Simulation summary

With GLLB-SC, we obtain for AgInTe2 (space group I-42m) (under biaxial strain of -0.5% in the (110) plane) a calculated energy band gap of 1.78 eV. In the lab, unstrained AgInTe2 (I-42d) shows a band gap of 1.0 eV (approximate).
Calculations on ordered Ba1.5SrCa0.5SiCl2 (space group C2) with DFT-HSE06 yield an average volume per atom of 33.7 A^3/atom.
Calculations on Ca2GeS3 (space group P-3m1) (constrained to the Ca2SnS3 lattice) with DFT-PBEsol yield a calculated energy band gap of 1.81 eV.
With DFT-PBEsol, we obtain for Mg3YCu4 (space group P4/mmm) a bulk elastic modulus of 75 GPa.
Calculations on Al4Se3O2 (space group C2/m) with DFT-PBEsol yield a N(E) within ~0.2 eV of EF of 0.208 states/eV per atom, a GH of 35.02 GPa, an E_Hill of 91.39 GPa, a ν (Hill average) of 0.305, a longitudinal acoustic velocity (polycrystalline average) of 5.370 km s⁻¹ and a vt (polycrystal) of 2.844 km s⁻¹.
With DFT-PBEsol, we obtain for Mg2MnHgTe4 (space group P3m1) (on the lattice of Mg2CdHgTe4) a lowest optical phonon frequency at Γ (imaginary shown as negative) of 22.15 cm^-1.
Calculations on Ta3Ti5 (space group P4/mmm) with PET-MAD-S 1.6 (machine-learned potential) yield a lowest optical phonon frequency at Γ (imaginary shown as negative) of 50.91 cm^-1.
Calculations on CO2 (space group Pa-3) with HSE06+D3 yield a calculated lowest direct bandgap of 8.572 eV.